We ran HSE06 on hydrogen interstitial defect in a-In-Sn-O, In/Sn = 1/1 (3-site average, 2 In around the site) (remark: a learned potential made the glass; probably too shallow; leaves out levels buried in the valence band) and found that its ε_occ(H) − E_CBM, q = -1 is -1.64 eV.